DFT results

| crystal | space group | theory | min. optical phonon freq. at Γ (imag. as negative) [cm^-1] |
|---|---|---|---|
| Ca2GaSbO6 | P4/mmm | PBE | -69.35 |